Calculated properties

Calculations on MnIr2Sn4 in R-3m with GGA-PBEsol (remark: not the ground state) yield a density of 11.43 g/cm³, a mean distance to the nearest neighbour of 2.747 Å, a lattice constant a of 4.523 Å, a lattice constant c of 22.50 Å and a mean distance from the Sn site to its first shell of neighbours of 2.963 Å.
With GGA-PBEsol, we obtain for Gd2CoAl4Pb2 in I4/mmm a density of 7.946 g/cm³, a mean distance to the nearest neighbour of 2.739 Å, a lattice constant a of 4.310 Å, a lattice constant c of 20.16 Å and a mean distance from the Pb site to its 9 nearest neighbours of 3.056 Å.
Calculations on Lu2ScInN in P4/mmm with r²SCAN yield a density of 8.911 g/cm³, a mean distance to the nearest neighbour of 2.479 Å, a lattice constant a of 4.658 Å, a lattice constant c of 4.498 Å and a mean distance from the Lu site to its 2 nearest neighbours of 2.329 Å.
Calculations on RhCu7 in Fm-3m (biaxially strained by +1% in the (001) plane) with r²SCAN yield a density of 9.569 g/cm³, a mean distance to the nearest neighbour of 2.551 Å, a shortest distance from Rh to its first shell of neighbours of 2.551 Å, a longest distance from Rh to its first shell of neighbours of 2.583 Å and a strain normal to the (001) plane of -1.493 %.
Calculations on AuAlSiSe4 in I-4 with HSE yield a density of 5.542 g/cm³, a mean distance to the nearest neighbour of 2.356 Å, a lattice constant a of 5.699 Å, a lattice constant c of 10.48 Å and a mean distance from the Au site to its 4 nearest neighbours of 2.618 Å.
With GGA-PBEsol, we obtain for Ir7Ni in Fm-3m (-1.5% axial strain in the [110] direction) a density of 21.35 g/cm³, a mean distance to the nearest neighbour of 2.649 Å, a shortest distance from Ni to its first shell of neighbours of 2.649 Å, a longest distance from Ni to its first shell of neighbours of 2.693 Å and a mean transverse strain of 0.370 %.
With GGA-PBEsol, we obtain for TiAuGa in P-6m2 a density of 10.87 g/cm³, a mean distance to the nearest neighbour of 2.634 Å, a lattice constant a of 4.343 Å, a lattice constant c of 5.885 Å and a mean distance from the Ti site to its 14 nearest neighbours of 2.913 Å.
With r²SCAN, we obtain for Ti2V3Rh in R-3m a density of 6.583 g/cm³, a mean distance to the nearest neighbour of 2.637 Å, a lattice constant a of 4.980 Å, a lattice constant c of 12.39 Å and a mean distance from the Ti site to its 16 nearest neighbours of 2.967 Å.
With r²SCAN, we obtain for TaMo6Cr in Cm a density of 10.89 g/cm³, a mean distance to the nearest neighbour of 2.668 Å, a lattice constant a of 10.86 Å, a lattice constant b of 8.865 Å, a lattice constant c of 7.685 Å and a β of the conventional cell of 90.05 °.
Calculations on In6NSb5 in Pmmm with r²SCAN yield a density of 7.147 g/cm³, a mean distance to the nearest neighbour of 2.906 Å, a lattice constant a of 3.181 Å, a lattice constant b of 8.542 Å, a lattice constant c of 11.21 Å and a mean distance from the N site to its 10 nearest neighbours of 2.751 Å.
Calculations on MgZn3S2Te2 in R3m with r²SCAN yield a density of 4.495 g/cm³, a mean distance to the nearest neighbour of 2.457 Å, a lattice constant a of 4.108 Å and a mean distance from the Mg site to its 4 nearest neighbours of 2.704 Å.
Calculations on Ba2CoPO6 in Fm-3m (collinear AFM, moments changing sign from one (001) plane to the next) with GGA-PBEsol yield a density of 6.437 g/cm³ and a mean distance to the nearest neighbour of 1.939 Å.